Computed values

Ge$_5$S$_2$SeTe$_2$ (Cm), (010) face, 7.9 Å film
functional: MS-PBEl
CBM depth below vacuum: 4.24 eV

Nb$_2$Sn$_2$PtS$_{10}$ (Cm), 2D form, 1 layer
functional: LDA
CBM depth below vacuum: 5.94 eV

Ge$_2$SnF$_8$ (C2/m), 2D form, 1 layer
functional: optB88-vdW
CBM depth below vacuum: 3.69 eV

indium(III) oxide (In$_2$O$_3$) (R-3), (11-20) face, 8.3 Å film
functional: LDA
CBM depth below vacuum: 5.89 eV
observed: In2O3 (Ia-3): electron affinity 4.5 eV

RaPo$_3$ (P4/mbm), (100) face, 4.1 Å film
functional: HSE06
CBM depth below vacuum: 3.59 eV

silver indium selenide (AgInSe$_2$) (Pna2$_1$), (010) face, 8.5 Å film
functional: TASK
CBM depth below vacuum: 3.84 eV

ReSeTe, neutral Se vacancy defect (site 1 of 2) in a sheet, 36-atom cell
functional: r2SCAN+D3(BJ)
CBM depth below vacuum: 4.28 eV

copper aluminum diselenide (CuAlSe$_2$) (R3m), (11-20) face, 7.9 Å film
functional: HSE06
CBM depth below vacuum: 3.88 eV